Cs2RbBi3Te2SSe3 in P1; r2SCAN+D3(BJ)-ATM; electron band mass 0.20 m0
Na2LiRhH6 in P-3m1, #164, -0.8% biaxial strain in the (0001) plane; RS-DDH; computed bandgap 5.27 eV
W3Rh5 in Amm2; r²SCAN; D_calc 15.42 g/cc; average nearest-neighbor distance 2.696 angstrom; unit cell dimension a 4.390 angstrom; lattice constant b 5.465 angstrom; lattice parameter c 9.568 angstrom; average distance from the W site to its 12 nearest neighbors 2.730 angstrom
VAu in P4/nmm, #129; DFT-LDA; magnetic moment per atom 0.12 Bohr magnetons per atom
AlInGaBAs4 in Pm, #6, at 3 GPa; PET-OMat-S (machine-learned potential); lowest optical phonon frequency at Γ (imaginary shown as negative) 51.49 cm-1
CsBr2 in C2/m, #12; HLE16; ⟨ε∞⟩ 3.126; mean long-wavelength refractive index 1.768
BaSrAg4Ge2Si2 in Amm2, #38, +1.5% biaxial strain in the (001) plane; WC; average DOS within approximately ±0.2 eV of the Fermi level 0.342 states/eV per atom
LuAuSi in P63/mmc, #194; GGA-PBEsol; isotropic shear modulus μ (Hill approximation) 54.08 GPa; VRH Young's modulus 139.9 GPa; single-crystal elastic constant C11 237.9 GPa; single-crystal elastic constant C12 110.1 GPa; single-crystal elastic constant C13 74.54 GPa; single-crystal elastic constant C33 113.0 GPa
Ca2SbI in R-3m, #166; r²SCAN; bulk elastic modulus 27 GPa
Ti4AuCu in P4/mmm; WC; computed bandgap 0.00 eV
CsGaH4 in F-43m; GGA-PBEsol; enthalpy of formation -0.23 eV/atom
Ba3SrNb2O9 in P-3m1, #164, -4.5% biaxial strain in the (10-10) plane; r2SCAN+D3(BJ)+SOC; energy difference ΔE with respect to the unstrained lattice 38.30 meV atom⁻¹; average of the two in-plane principal stresses (tension taken as positive) -9.215 GPa
3R-tungsten disulfide, +1% uniaxial strain along [11-20]; r2SCAN0; computed minimum direct energy gap 3.031 eV [experiment: unstrained WS2 (3R, R3m): smallest direct gap = 2.06 eV (77 K, A exciton transition energy, exciton binding not added)]
InAl2GaN2Sb2 in Pm, #6; PET-OMAD-S (machine-learned potential); bulk elastic modulus 82 GPa
K2NaOI in P4/mmm, #123; GGA-PBEsol (remark: doubtful); mh* (harmonic average over directions) 1.227 m0
AuCu4Ag in F-43m, #216, on the lattice of AuCu4In; r²SCAN; average nearest-neighbor distance 2.601 angstrom; average distance from the Ag site to its 16 nearest neighbors 2.916 angstrom
TlRbBi2S4 in C2, #5; HSE; computed bandgap 1.74 eV
Ta3Ru in P4/mmm, #123; HISS; average DOS within approximately ±0.4 eV of the Fermi level 0.323 states/eV per atom
CoSnGe in F-43m, #216; SevenNet-0 (machine-learned potential); cell volume per atom 17.8 Å^3/atom
Y3CuSnS7 in P63, #173; r²SCAN; εs 15.4
YSbSe in I4/mmm, #139; r²SCAN; cell volume per atom 25.5 Å^3/atom
Nb6C2ON3 in Cm, -1.2% biaxial strain in the (001) plane; HSE; cell volume per atom 11.3 Å^3/atom
ScBiS3 in R3c, +0.8% uniaxial strain along [1-100]; HSE; unit cell dimension a 6.863 angstrom; lattice parameter c 17.77 angstrom; D_calc 4.839 g/cc; average nearest-neighbor distance 2.590 angstrom; minimum distance from Sc to its nearest neighbors 2.555 angstrom; distance from Sc to its farthest first-shell neighbor 2.633 angstrom
Heusler YPd2Sn, at 2.5 GPa; r²SCAN; average DOS within approximately ±0.2 eV of the Fermi level 0.473 states/eV per atom; mean Fermi velocity ⟨vF⟩ 5.433 10⁵ m/s; intraband plasma frequency ωp (isotropic average) 4.552 eV; ρ0λ averaged over transport directions 14.22 10⁻¹⁶ Ω m²